Computed values

- C10H14F6N2O4V2 (P-1): r2SCAN+rVV10 conduction-band effective mass 3.60 m_0
- AlO4Ru (P21/c): DFT (r2SCAN) conduction-band effective mass 3.20 m_0
- C18H28N2O9 (C2): r2SCAN+rVV10 conduction-band effective mass 6.40 m_0
- B2O6PmSc (R-3): DFT (r2SCAN) conduction-band effective mass 1.70 m_0
- rutile-type palladium(II) fluoride (P42/mnm): DFT (r2SCAN) conduction-band effective mass 1.90 m_0
- CsNaHgF6 (P312): DFT (r2SCAN) conduction-band effective mass 27.00 m_0
- CsNpO6Ta (Imma): DFT (r2SCAN) conduction-band effective mass 3.70 m_0
- KLa2O6Ta (C2/m): DFT (r2SCAN) conduction-band effective mass 2.50 m_0
- FeMg4Mo5O30Sr10 (P-1): r2SCAN+U conduction-band effective mass 2.10 m_0
- La6O5S8Ti2 (P21/m): DFT (r2SCAN) conduction-band effective mass 3.20 m_0
- Gd6IrO12 (R-3): DFT (r2SCAN) conduction-band effective mass 27.00 m_0
- AgO8PuSc2 (C2/m): DFT (r2SCAN) conduction-band effective mass 0.85 m_0
- PbFCl-type FHoS: DFT (r2SCAN) conduction-band effective mass 0.38 m_0
- Ge2O6Rb2Zn (C2221): DFT (r2SCAN) conduction-band effective mass 0.41 m_0
- AgLiSe4Tl2 (I-4): r2SCAN+rVV10 conduction-band effective mass 0.09 m_0
- C11H17Br2InN4OS (P-1): r2SCAN+rVV10 conduction-band effective mass 5.70 m_0
- Ba3NaO6Os (R-3c): DFT (r2SCAN) conduction-band effective mass 7.20 m_0
- AlPo2Tl (I4/mcm): r2SCAN+rVV10 conduction-band effective mass 0.33 m_0
- CuKS4Sc2 (Cmcm): DFT (r2SCAN) conduction-band effective mass 0.97 m_0
- H2S2Sr (P-3m1): r2SCAN+rVV10 conduction-band effective mass 0.62 m_0
- CaS4Sn3 (Pm): r2SCAN+rVV10 conduction-band effective mass 0.23 m_0
- AlFO4Sr3 (I4/mcm): DFT (r2SCAN) conduction-band effective mass 0.43 m_0
- Ba3Mo2O9Zn (C2): r2SCAN+U conduction-band effective mass 2.10 m_0
- TiRuF6 (R-3): r2SCAN+U conduction-band effective mass 2.40 m_0
- Rb2LiYF6 (Fm-3m): DFT (r2SCAN) conduction-band effective mass 0.51 m_0
- Hf2MnNa2Se6 (C2/m): r2SCAN+rVV10 conduction-band effective mass 0.75 m_0
- C14H12Cl2O2 (P-1): r2SCAN+rVV10 conduction-band effective mass 7.30 m_0
- Rb3Cd2PdF9 (P-3m1): DFT (r2SCAN) conduction-band effective mass 3.80 m_0
- Cl6CrGaIn2 (R-3): r2SCAN+U+rVV10 conduction-band effective mass 3.00 m_0
- PrCrTeO6 (P-31c): r2SCAN+U conduction-band effective mass 0.87 m_0
- copper(II) fluoride (C2/m): DFT (r2SCAN) conduction-band effective mass 5.00 m_0
- C10H15LiO2S (P-1): r2SCAN+rVV10 conduction-band effective mass 7.20 m_0